| Compound | Symmetry | Theory | Energy relative to the R3m phase [meV per atom] |
|---|---|---|---|
| rock salt SiC | Fm-3m, cubic | GFN1-xTB (tight binding) | 825.2 |